formula & symmetry & functional & average volume per atom [Å³ per atom] \\
\hline
HfZr4MoN6 & P3m1 & r2SCAN+SOC & 11.6 \\
ZnMgTe2 & R3m & DFT (PBEsol) & 30.5 \\